Simulation summary

hybrid DFT (HSE06) run on NbTe4Br in C2/c finished: computed minimum direct energy gap = 1.12 eV, density ρ = 5.74 g cm⁻³, E_compound − E_competing phases = 21 meV atom⁻¹
anisotropic Eliashberg theory in r2SCAN run on Sc3AsSe2 in C2/c finished: anisotropic Eliashberg Tc (r2SCAN) = 0.1 K
hybrid DFT (HSE06) run on HfTeO5 in #15 finished: computed minimum direct energy gap = 4.07 eV
Meep, on r2SCAN+U with the gap of HSE06 run on PbNi(BO3)2 in #148 finished: WGP extinction ratio at 248 nm = 10.6 dB, wire-grid transmittance T at λ = 248 nm = 64 %
the Boltzmann equation for a metal (on r2SCAN's electron-phonon coupling, with PBEsol's spin-orbit correction) run on ordered Hf0.25Zr0.75C in #221 finished: electron MFP at 300 K (r²SCAN, incl. SOC correction if any) = 24.0 nm, phonon contribution to the electrical resistivity at 300 K at the r2SCAN level, with any spin-orbit coupling (SOC) correction included = 16.53 μΩ·cm, r2SCAN resistivity of a square wire of width 8 nm at 300 K, including any spin-orbit correction = 45.0 μΩ·cm, electron Drude lifetime τD at T = 300 K from r2SCAN, with spin–orbit correction if any = 31.7 fs, ρ_max/ρ_min over directions (r2SCAN, SOC-corrected where applicable) = 1.00, r2SCAN electron-phonon resistivity at 300 K in the lowest-resistivity direction, including any SOC correction = 16.53 μΩ·cm
r2SCANh run on Cs2TeO4 (caesium tellurate) in #62 (remark: without LO-TO splitting) finished: maximum zone-center phonon frequency (no LO-TO splitting) = 830 cm-1
DFT (r2SCAN) run on MoGeSi in #129 finished: intrinsic resistivity at 300 K = 20.0 μΩ·cm
r2SCAN+U run on sodium thallium iron oxide (Na3TlFe2O6) in #12 finished: largest atom-resolved magnetic moment = 4.04 μ_B, saturation magnetic polarisation Js = 0.00 T, FM stabilisation energy against the most favourable competing order = -1 meV per magnetic atom
Boltzmann equation in r2SCAN+rVV10 run on lanthanum gallium telluride (La3GaTe6) in #36 finished: Wigner coherence term as a fraction of the total lattice thermal conductivity at 300 K (r2SCAN, Boltzmann transport) = 7.65 %, lattice thermal conductivity anisotropy ratio κ_max/κ_min at 300 K (BTE, r2SCAN) = 1.21, minimum over directions of the lattice thermal conductivity κl at 300 K from r2SCAN Boltzmann transport = 1.34 W m-1 K-1, r2SCAN BTE mode-averaged phonon linewidth normalized by frequency at 300 K = 1.37 %, r2SCAN BTE lattice thermal conductivity at 300 K, averaged over x, y and z = 1.47 W m-1 K-1
DFT-PBEsol run on β-Nb2N in P-31m finished: elastic shear modulus = 140 GPa, modulus of elasticity = 360 GPa
DFT (r2SCAN) run on intermetallic SrMg2Au (112) in #63 finished: workfunction = 3.21 eV
DFT (r2SCAN) run on copper zinc gallium telluride (CuZn2GaTe4) in #121 finished: κL along the highest-κ direction at 300 K (r2SCAN, BTE) = 12.24 W m-1 K-1, lattice thermal conductivity enhancement on isotopic purification at 300 K (r2SCAN) = 2.47 %